formula  case  method  remark  electric quadrupole coupling constant C_Q of the O-17 nucleus [MHz]  EFG asymmetry parameter η
amorphous InGaZnO4 of low density (5.53 g/cm³)  O atom (bonded to 1 In, 1 Ga and 1 Zn at 1.90 to 2.09 Å), defect-free, quenched sample 7  r²SCAN  such values missed their lab check; a learned potential made the glass  3.98  0.33